Simulation summary

r²SCAN+U predicts that a (011)-oriented SrMn3(PO4)3 surface in Imma, No. 74 (half a plane of MnO4 termination above 2 Mn) has a local magnetic moment of the topmost Mn atoms of 3.95 Bohr magnetons.

HSE predicts that a randomly substituted solid solution of SnO0.128S1.872 in P-3m1, No. 164 has an Eg to the CB edge at Γ of 3.05 eV.

r²SCAN+rVV10 with HSE06 band edges gives N substituting for Te in Cd3ZnTe4 (cadmium zinc telluride) in I-42m, No. 121 (optimal growth conditions for forming the defect) a formation energy (charge +1, Fermi level at VBM) of 3.70 eV, a formation energy (charge 0, Fermi level at VBM) of 3.32 eV and a formation energy (charge -1, Fermi level at VBM) of 3.38 eV.

HSE gives Na on Zn's site next to a vacancy of S in zinc-blende ZnS in F-43m (remark: shallow levels aren't counted) a q_max (most positive stable charge) of 1 e and a lowest charge at which the defect is stable of -1 e.

r²SCAN gives the (10-11) surface of Sr3MgPtO6 (strontium magnesium platinum oxide) in R-3c, No. 167 (Sr termination above O, from the bulk band edges) an electron affinity of 0.83 eV.

r²SCAN with HSE06 band edges predicts that N substituting for O in BaMgTe2O7 in Ama2, No. 40 (4b (0.25 0.49 0.96), allowed μi giving the lowest defect E_form) has a formation energy (charge +3, Fermi level at VBM) of 0.32 eV, a formation energy (charge +2, Fermi level at VBM) of 1.30 eV, a formation energy (charge +1, Fermi level at VBM) of 2.32 eV, a formation energy (charge 0, Fermi level at VBM) of 4.05 eV and a formation energy (charge -1, Fermi level at VBM) of 6.23 eV.

r²SCAN+rVV10 with HSE06 band edges predicts that a missing Br atom in C19H13BrO3S in P-1, No. 2 (at the chemical potentials of the host's decomposition phases) has a defect formation energy E^f for a mid-gap Fermi level of 1.74 eV.

HSE gives an interstitial Li atom in β-YF3 (remark: further charges may be stable) a zero-phonon line (ZPL) for hole capture at q = 0 of 9.17 eV, a dFC (hole capture, initial charge state 0) of 1.56 eV, a ⟨ħω⟩ (h⁺ capture, initial q = 0) of 46 meV, a Huang–Rhys factor S (lower bound, hole capture, q = 0) of 33.5, a classical barrier ΔEb for non-radiative hole capture in the 0 charge state of 9.30 eV and a vertical emission energy for radiative hole capture by the 0 state of 7.62 eV.